DFT results

When Si4As3NO2 (space group P1) is calculated with TM, the threshold energy for strong absorption (10 per micrometer) is 2.554 eV, the reflectivity at 589 nm is 28.96 %, the n(589 nm) is 3.318, the absorption index k at 589 nm is 0.191, the n(193 nm) is 1.818 and the absorption index k at 193 nm is 1.896.

We ran PBEsol on CdGeAsP (space group I212121, No. 24) and found that its threshold energy for strong absorption (10 per micrometer) is 1.451 eV, its reflectivity at 589 nm is 42.03 %, its n(589 nm) is 3.762, its absorption index k at 589 nm is 1.812, its n(193 nm) is 1.223 and its absorption index k at 193 nm is 2.447.

We ran EV93 on ordered LiHf0.25Ti0.75RhPb (space group P-43m, No. 215) and found that its threshold energy for strong absorption (10 per micrometer) is 1.423 eV, its reflectivity at 589 nm is 57.50 %, its n(589 nm) is 4.895, its absorption index k at 589 nm is 3.365, its n(193 nm) is 1.262 and its absorption index k at 193 nm is 2.203.

When BaTaNO2 (space group Imma, No. 74) is calculated with r2SCAN, the threshold energy for strong absorption (10 per micrometer) is 2.246 eV, the reflectivity at 589 nm is 23.89 %, the n(589 nm) is 2.850, the absorption index k at 589 nm is 0.394, the n(193 nm) is 2.024 and the absorption index k at 193 nm is 1.034.

When Na2ZrTeO6 (space group R-3) is calculated with MGGAC, the threshold energy for strong absorption (10 per micrometer) is 5.389 eV, the reflectivity at 589 nm is 9.511 %, the n(589 nm) is 1.892, the absorption index k at 589 nm is 0.000, the n(193 nm) is 2.234 and the absorption index k at 193 nm is 0.838.

We ran HSE06 on KNaCdPbS4 (space group C2, No. 5) and found that its threshold energy for strong absorption (10 per micrometer) is 2.790 eV, its reflectivity at 589 nm is 18.42 %, its n(589 nm) is 2.504, its absorption index k at 589 nm is 0.000, its n(193 nm) is 2.046 and its absorption index k at 193 nm is 1.338.

When Cu4Zn2TiGeS8 (space group Pm, No. 6) is calculated with r2SCAN, the threshold energy for strong absorption (10 per micrometer) is 1.640 eV, the reflectivity at 589 nm is 31.51 %, the n(589 nm) is 3.211, the absorption index k at 589 nm is 1.010, the n(193 nm) is 2.233 and the absorption index k at 193 nm is 1.395.

When ordered YGa2Sc0.5Al0.5N4 (space group Amm2, No. 38) is calculated with N12, the threshold energy for strong absorption (10 per micrometer) is 3.241 eV, the reflectivity at 589 nm is 23.14 %, the n(589 nm) is 2.854, the absorption index k at 589 nm is 0.024, the n(193 nm) is 1.966 and the absorption index k at 193 nm is 2.012.